{"formula": "GaAs(110) clean surface", "case": "reaction AsH2C(CH3)3(g) → AsHC(CH3)3* + H* (dissociative adsorption; AsHC(CH3)3 goes to the Ga atom and H to the As atom) at two bonded surface atoms (bare Ga and bare As), A = 1.35 nm² per surface cell", "xc": "r²SCAN+rVV10", "q_Bader of the reacting Ga atom at the TS [e]": 0.70, "q_Bader of the reacting H atom at the TS [e]": -0.02}
{"formula": "otherwise bare GaN(101̄0) surface with one Si in the nearest same-type top site not bonded to the site", "case": "reaction CH3* + H* → CH4(g) (recombinative desorption) at two bonded surface atoms (Ga-CH3 and N-H), A = 1.32 nm² per surface cell", "xc": "r²SCAN+rVV10", "q_Bader of the reacting Ga atom at the TS [e]": 1.65, "q_Bader of the reacting N atom at the TS [e]": -1.62, "q_Bader of the reacting H atom at the TS [e]": 0.35, "q_Bader of the reacting C atom at the TS [e]": -0.47}
{"formula": "H-terminated GaN(0001) apart from the reaction site", "case": "reaction N2H4(g) + CH3* → N2H3* + CH4(g) (exchange with a surface group; the molecule's H atom bonds to the surface group's C atom, and the rest of the molecule stays on the surface) at a surface Ga atom, 3/4 ML H, with an H-terminated Ga neighbour, 1.05 nm² supercell", "xc": "r²SCAN+rVV10", "q_Bader of the reacting Ga atom at the TS [e]": 1.63, "q_Bader of the reacting C atom at the TS [e]": -0.52, "q_Bader of the reacting N atom at the TS [e]": -0.84, "q_Bader of the reacting H atom at the TS [e]": 0.41}